H2F3⁻-mediated Si–O bond scission in the SiO2 model cluster SiF3-OSi(OH)3 in water, microsolvated by 3 extra waters, 1 mol/L etchant, associative route by ωB97M-V/C-PCM//B3LYP-D4 (remark: this method missed its lab check; the change with temperature is unreliable) => log10 of the Eyring rate per bond in s⁻¹ (80 °C, 1 mol/L of etchant) 8.1
single-layer h-BN (no substrate) with Sb_B next to V_N by HSE06 (remark: depends on the cell's size; not checked against measurements) => binding energy (positive if they attract) (between neutral defects) 3.62 eV
gaseous FeS2⁺, quartet, rearranged, cation of: iron disulfide by ωB97X-D3(BJ) => harmonic wavenumber (mode 1 of 3 in ascending order) 287 cm-1, harmonic wavenumber (mode 2 of 3 in ascending order) 353 cm-1, harmonic wavenumber (mode 3 of 3 in ascending order) 644 cm-1
LaF3(0001), reaction La* + F* + Sn(acac)2(g) → La(acac)* + SnF(acac)(g) at a top La atom (originally bonded to 9 F), 1.33 nm² cell by RPBE//r2SCAN+rVV10 (remark: not checked against measurements) => reaction energy of the ligand's uptake 0.17 eV